Computed values

rhombohedral Hf1 N2 Zr1 [R-3m]; r²SCAN; density 10.45 g/cm³; electronic DOS g(EF) 0.31 per eV per atom
hexagonal Al4 I3 La8 Ni4 [P-6m2]; PBE; density 5.20 g/cm³; energy relative to competing phases 47 meV/atom; E_coh 4.36 eV per atom; electronic DOS g(EF) 0.71 per eV per atom